W on Ni's site in Ni2Si in Pnma (the 4c Ni site whose nearest neighbor is Si at 2.32 Å) was studied in PBEsol + defect scattering theory (remark: not checked against measurements), where its orientationally averaged specific residual resistivity (dilute limit) equals 34.2 μΩ cm per at.%.

A F interstitial in Al3Zr in I4/mmm (Al3Zr-type structure) was studied in RPBE + defect scattering theory (remark: not checked against measurements), where its orientationally averaged specific residual resistivity (dilute limit) equals 25.8 μΩ cm per at.%.